DFT results

With r²SCAN+rVV10, we obtain for Mg2AsI [P3m1, No. 156] a pressure coefficient of the mean refractive index of 0.24 10⁻³ per GPa, a maximum stress-optic constant C of 17.98 per TPa and a maximum M_2 (longitudinal acoustic mode) of 3.40 10⁻¹⁵ s³/kg.
Calculations on BaHI [P4/nmm] with r²SCAN+rVV10 yield a pressure coefficient of the mean refractive index of 25.44 10⁻³ per GPa, a maximum stress-optic constant C of 9.67 per TPa, a maximum M_2 (longitudinal acoustic mode) of 34.1 10⁻¹⁵ s³/kg and a max. Brillouin FOM (n⁷p²/ρv) of 339.8 10⁻⁹ m² s/kg.
With r²SCAN+rVV10, we obtain for Cs2TeSeS [P21, No. 4] a pressure coefficient of the mean refractive index of 125.78 10⁻³ per GPa, a maximum stress-optic constant C of 130.98 per TPa, a maximum M_2 (longitudinal acoustic mode) of 574.7 10⁻¹⁵ s³/kg and a max. Brillouin FOM (n⁷p²/ρv) of 8964.3 10⁻⁹ m² s/kg.
Calculations on Ba2MgMoO6 [Fm-3m, No. 225] with r2SCAN meta-GGA yield a pressure coefficient of the mean refractive index of 2.30 10⁻³ per GPa, a maximum stress-optic constant C of 1.34 per TPa, a maximum M_2 (longitudinal acoustic mode) of 0.49 10⁻¹⁵ s³/kg and a max. Brillouin FOM (n⁷p²/ρv) of 28.7 10⁻⁹ m² s/kg.
With r²SCAN+rVV10, we obtain for CsInSBr2 [Pnma, No. 62] a pressure coefficient of the mean refractive index of 57.63 10⁻³ per GPa, a maximum stress-optic constant C of 25.08 per TPa, a maximum M_2 (longitudinal acoustic mode) of 108.5 10⁻¹⁵ s³/kg and a max. Brillouin FOM (n⁷p²/ρv) of 591.8 10⁻⁹ m² s/kg.
With r²SCAN+rVV10, we obtain for Cs2NiCl6 [Fm-3m, No. 225] a pressure coefficient of the mean refractive index of 90.87 10⁻³ per GPa, a maximum stress-optic constant C of 63.49 per TPa, a maximum M_2 (longitudinal acoustic mode) of 245.61 10⁻¹⁵ s³/kg and a max. Brillouin FOM (n⁷p²/ρv) of 1424 10⁻⁹ m² s/kg.
With r²SCAN+rVV10, we obtain for Sr2H2IBr [P4mm] a pressure coefficient of the mean refractive index of 23.72 10⁻³ per GPa, a maximum stress-optic constant C of 8.11 per TPa, a maximum M_2 (longitudinal acoustic mode) of 37.7 10⁻¹⁵ s³/kg and a max. Brillouin FOM (n⁷p²/ρv) of 299.6 10⁻⁹ m² s/kg.
Calculations on Na3AuS2 [R-3c, No. 167] with r²SCAN+rVV10 yield a pressure coefficient of the mean refractive index of 14.15 10⁻³ per GPa, a maximum stress-optic constant C of 17.4 per TPa, a maximum M_2 (longitudinal acoustic mode) of 8.13 10⁻¹⁵ s³/kg and a max. Brillouin FOM (n⁷p²/ρv) of 590.3 10⁻⁹ m² s/kg.
Calculations on potassium diiodoargentate (KAgI2) [Cmc21, No. 36] with DFT (PBEsol) yield a pressure coefficient of the mean refractive index of 49.84 10⁻³ per GPa, a maximum stress-optic constant C of 53.42 per TPa, a maximum M_2 (longitudinal acoustic mode) of 116.34 10⁻¹⁵ s³/kg and a max. Brillouin FOM (n⁷p²/ρv) of 1115.9 10⁻⁹ m² s/kg.
With r²SCAN+rVV10, we obtain for tellurium dioxide (TeO2) [P212121, No. 19] a pressure coefficient of the mean refractive index of 20.86 10⁻³ per GPa, a maximum M_2 (longitudinal acoustic mode) of 56.5 10⁻¹⁵ s³/kg and a max. Brillouin FOM (n⁷p²/ρv) of 1063.2 10⁻⁹ m² s/kg.
With r²SCAN+rVV10, we obtain for TlBiSCl2 [Pnma] a pressure coefficient of the mean refractive index of 56.36 10⁻³ per GPa, a maximum M_2 (longitudinal acoustic mode) of 291.4 10⁻¹⁵ s³/kg and a max. Brillouin FOM (n⁷p²/ρv) of 1594.5 10⁻⁹ m² s/kg.
With r²SCAN+rVV10, we obtain for silver nitrate (AgNO3) [R3c, No. 161] a pressure coefficient of the mean refractive index of 18.68 10⁻³ per GPa, a maximum M_2 (longitudinal acoustic mode) of 33.8 10⁻¹⁵ s³/kg and a max. Brillouin FOM (n⁷p²/ρv) of 597.2 10⁻⁹ m² s/kg.